We ran r²SCAN on trigonal rubidium magnesium iron hydride (Rb2MgFeH6) (space group No. 164) and found that its electron mass (in the ab plane) is 2.1 m_e and its electron mass (along c) is 1.1 m_e.
We ran r2SCAN+U+rVV10 on BiFe2Si2O9 (space group P1) and found that its electron mass (at 10° from b) is 4.9 m_e, its electron mass (at 10° from the normal to the bc plane) is 7.7 m_e and its electron mass (at 8° from the normal to the ab plane) is 48 m_e.
When Rb2Li2PaSe4 (space group C2/m) is calculated with r2SCAN+rVV10, the electron mass (along b) is 2.7 m_e and the electron mass (at 2° from c) is 28 m_e.
When orthorhombic Br1 Ca1 Cs2 I3 (space group No. 71) is calculated with r2SCAN+rVV10, the electron mass (along b) is 0.45 m_e and the electron mass (along a) is 0.46 m_e.
When triclinic Fe1 O12 Sb4 (space group No. 1) is calculated with r2SCAN+U, the electron mass (at 2° from b) is 12 m_e.
We ran r2SCAN+rVV10 on monoclinic S1 Se2 Sr6 Te3 (space group No. 12) and found that its electron mass (along [10−1]) is 0.39 m_e and its electron mass (across that direction) is 0.38 m_e.
We ran r2SCAN+rVV10 on SrSbS2F (space group P-1) and found that its electron mass (along b) is 0.15 m_e and its electron mass (along a) is 1.1 m_e.
When rhombohedral potassium sodium lead chloride (K3Na3PbCl8) (space group No. 166) is calculated with r2SCAN+rVV10, the electron mass (in the ab plane) is 0.72 m_e and the electron mass (along c) is 3.1 m_e.
We ran r²SCAN on monoclinic magnesium titanium oxide (MgTi2O5) (space group No. 4) and found that its electron mass (at 20° from the normal to the ab plane) is 1.1 m_e, its electron mass (along b) is 7.3 m_e and its electron mass (at 20° from a) is 28 m_e.
We ran r2SCAN+rVV10 on triclinic C19H17ClO2 (space group No. 2) and found that its electron mass (at 9° from the normal to the ac plane) is 3.4 m_e, its electron mass (at 9° from a) is 13 m_e and its electron mass (at 5° from c) is 22 m_e.
When orthorhombic Cl1 F2 La1 (space group No. 63) is calculated with r²SCAN, the electron mass (along b) is 18 m_e and the electron mass (along c) is 46 m_e.
When monoclinic Al9 Cu1 Mg4 O36 Si9 (space group No. 3) is calculated with r²SCAN, the electron mass (at 2° from [10−1]) is 0.67 m_e, the electron mass (at 2° from [101]) is 0.73 m_e and the electron mass (along b) is 1.0 m_e.
We ran r2SCAN+U on rhombohedral sodium actinium tungsten oxide (NaAc2WO6) (space group No. 148) and found that its electron mass (in the ab plane) is 3.7 m_e and its electron mass (along c) is 2.7 m_e.
When rhombohedral sodium cerium neptunium sulfide (Na4CeNp3S8) (space group No. 166) is calculated with r²SCAN, the electron mass (in the ab plane) is 0.48 m_e and the electron mass (along c) is 0.80 m_e.
We ran r2SCAN+U on orthorhombic O5 P1 W1 (space group No. 70) and found that its electron mass (along b) is 0.75 m_e, its electron mass (along a) is 1.6 m_e and its electron mass (along c) is 22 m_e.
When monoclinic barium platinum sulfide (Ba6PtS5) (space group No. 12) is calculated with r2SCAN+rVV10, the electron mass (at 13° from the normal to the bc plane) is 1.3 m_e, the electron mass (at 13° from c) is 2.0 m_e and the electron mass (along b) is 3.1 m_e.
When PrSeF (space group P4/nmm) is calculated with r²SCAN, the electron mass (in the ab plane) is 0.30 m_e and the electron mass (along c) is 1.0 m_e.
We ran r2SCAN+U+rVV10 on Na3Li3CrBr8 (space group C2/m) and found that its electron mass (along b) is 1.8 m_e, its electron mass (along c) is 2.9 m_e and its electron mass (normal to the bc plane) is 20 m_e.
When rhombohedral ordered KI0.5Cl0.5 (space group No. 166) is calculated with r2SCAN+rVV10, the electron mass (in the ab plane) is 0.43 m_e and the electron mass (along c) is 0.37 m_e.
We ran r2SCAN+U on GdCrSeO6 (space group P-31c) and found that its electron mass (in the ab plane) is 2.5 m_e and its electron mass (along c) is 1.5 m_e.
We ran r2SCAN+U on orthorhombic Rb2CrCl5·H2O (space group No. 62) and found that its electron mass (along b) is 2.6 m_e, its electron mass (along a) is 16 m_e and its electron mass (along c) is 24 m_e.
We ran r²SCAN on tetragonal F1 N1 Zn2 (space group No. 122) and found that its electron mass (in the ab plane) is 0.21 m_e and its electron mass (along c) is 0.26 m_e.
When trigonal Ag2 Fe1 K1 O8 V2 (space group No. 147) is calculated with r2SCAN+U, the electron mass (in the ab plane) is 3.6 m_e and the electron mass (along c) is 47 m_e.
When orthorhombic Ba1 F5 I1 Sn2 (space group No. 51) is calculated with r²SCAN, the electron mass (along a) is 0.33 m_e, the electron mass (along b) is 0.53 m_e and the electron mass (along c) is 1.1 m_e.
We ran r2SCAN+rVV10 on BBr3 (space group P63/m) and found that its electron mass (in the ab plane) is 1.8 m_e and its electron mass (along c) is 5.1 m_e.
We ran r2SCAN+U on K2UBr5 (space group Pnma) and found that its electron mass (along a) is 5.6 m_e, its electron mass (along b) is 6.7 m_e and its electron mass (along c) is 16 m_e.
When monoclinic magnesium tantalum nitride (Mg2TaN3) (space group No. 12) is calculated with r²SCAN, the electron mass (at 32° from the normal to the bc plane) is 0.32 m_e, the electron mass (along b) is 0.33 m_e and the electron mass (at 32° from c) is 1.3 m_e.
We ran r²SCAN on hexagonal lithium chromium sulfide (Li8CrS6) (space group No. 185) and found that its electron mass (in the ab plane) is 9.0 m_e and its electron mass (along c) is 14 m_e.
When BiPaMoO6 (space group P-31c) is calculated with r²SCAN, the electron mass (in the ab plane) is 5.2 m_e and the electron mass (along c) is 12 m_e.
When C6H14Cl2CuN6O4 (space group P21/c) is calculated with r2SCAN+rVV10, the electron mass (along c) is 16 m_e.
We ran r2SCAN+rVV10 on monoclinic scandium uranium selenide (ScUSe4) (space group No. 10) and found that its electron mass (along b) is 2.9 m_e and its electron mass (along c) is 3.4 m_e.
We ran r²SCAN on monoclinic K1 P2 S7 Sm1 (space group No. 14) and found that its electron mass (at 3° from the normal to the ab plane) is 2.9 m_e, its electron mass (along b) is 3.6 m_e and its electron mass (at 3° from a) is 7.7 m_e.